First-principles data

Q: What does CHGNet 0.3.0 (machine-learned potential) give for InAl3NAs3 (Cm) (+3% isotropic strain within the (001) plane)?
A: The cell volume per atom is 21.5 Å³/atom.